First-principles data

r2SCAN+rVV10 predicts that the reaction GaMe3 → GaMe2* + Me* (dissociative adsorption) on pristine Ru(0001) surface (surface supercell of 1.01 nm²) (remark: not checked against measurements; other bonds change too) has a reaction energy with the separated reactants as the zero of energy, to the product of -3.04 eV.
rev-vdW-DF2 gives the reaction AlO* → Al* + O* on Mo(321) (remark: this method puts whole depositions too far uphill) a reaction energy at infinite separation of the adsorbed species of 0.14 eV.